With r²SCAN, we obtain for Ta$_{7}$Co$_{6}$ [R$\bar{3}$m, No. 166] a mean Ta on-site force constant of 191 N/m and a mean Co on-site force constant of 166 N/m. With HSE06 + SOC, we obtain for holes in CaIn$_{2}$F$_{8}$ [C2/m, No. 12] (remark: The holes are so heavy that they may hop rather than move in bands, which the calculation assumes) a max. power factor/τ (T = 300 K) of 13 ×10¹⁰ W/(m K² s), a max. power factor/τ (T = 600 K) of 13 ×10¹⁰ W/(m K² s) and a max. power factor/τ (T = 900 K) of 12 ×10¹⁰ W/(m K² s). Calculations on PtSn4 [Ccce] with r²SCAN yield a percentage change in lattice constant a for a volume change of 1% of 0.29, a relative change in lattice constant b (%) for a volume expansion of 1% of 0.39 and a linear strain along c (%) per 1% increase in volume of 0.32. With PBEsol + SOC, we obtain for ScTe$_{2}$ [Immm, No. 71] an energy below which phonons contribute half of the electrical resistivity at 77 K of 10 meV. With r²SCAN, we obtain for Cu3TaTeSe2S [Cm] a maximum longitudinal piezoelectric coefficient e$_{33}$* of 0.18 C m⁻², a maximum longitudinal piezoelectric strain coefficient of 3.8 pC/N, a maximum shear piezoelectric coefficient d of 6.0 pC/N, a hydrostatic d coefficient magnitude of 1.8 pC/N, a largest longitudinal open-circuit electric field per unit uniaxial stress of 60.6 mV m/N and a largest squared thickness coupling factor of 0.8 %. With r²SCAN, we obtain for Sr$_{2}$CaWN$_{4}$ [Pmn2$_{1}$, No. 31] a static dielectric constant ε$_{0}$ of 10.1. Calculations on tribarium silicate (Ba$_{3}$SiO$_{5}$) [P$\bar{4}$3m, No. 215] with r²SCAN yield a maximum squared thickness-shear coupling factor of 9.7 %, a maximum e$_{31}$,f of 0.80 C m⁻² and a maximum harvesting FOM (e$_{31}$,f)²/(ε_0ε_r) of 4.6 GPa. Calculations on Mg14CdZnO16 [P4/mmm] with r²SCAN yield an rms vibrational amplitude of magnesium in the c direction at 298 K of 0.066 angstrom, an rms thermal displacement of Mg atoms normal to the c axis at 298 K of 0.065 angstrom, an rms vibrational amplitude of cadmium in the c direction at 298 K of 0.053 angstrom, an rms thermal displacement of Cd atoms normal to the c axis at 298 K of 0.061 angstrom, an rms vibrational amplitude of zinc in the c direction at 298 K of 0.068 angstrom and an rms thermal displacement of Zn atoms normal to the c axis at 298 K of 0.068 angstrom. With r²SCAN+rVV10 and r²SCAN, we obtain for Ga$_{4}$Sb$_{3}$As [P$\bar{4}$3m, No. 215] a maximum squared thickness-shear coupling factor of 1.0 %, a maximum e$_{31}$,f of 0.26 C m⁻² and a maximum harvesting FOM (e$_{31}$,f)²/(ε_0ε_r) of 0.5 GPa. With r²SCAN, we obtain for ZrVSi [P4/nmm, No. 129] a percentage change in lattice constant a for a volume change of 1% of 0.35 and a linear strain along c (%) per 1% increase in volume of 0.31. Calculations on CaBi$_{3}$O$_{6}$ [R$\bar{3}$, No. 148] with HSE06 + SOC yield a conductivity-to-relaxation-time ratio (undoped, a direction, 300 K) of 25 ×10¹⁸ per Ω m s, a conductivity-to-relaxation-time ratio (undoped, a direction, 600 K) of 25 ×10¹⁸ per Ω m s, a conductivity-to-relaxation-time ratio (undoped, a direction, 900 K) of 24 ×10¹⁸ per Ω m s, an intrinsic c-axis conductivity normalised by the relaxation time τ at 300 K of 520 ×10¹⁸ per Ω m s, an intrinsic c-axis conductivity normalised by the relaxation time τ at 600 K of 510 ×10¹⁸ per Ω m s and an intrinsic c-axis conductivity normalised by the relaxation time τ at 900 K of 490 ×10¹⁸ per Ω m s. Calculations on Cu2Cr3SnS8 [R-3m] with r²SCAN yield a magnetic moment per atom of 0.00 μ_B/atom.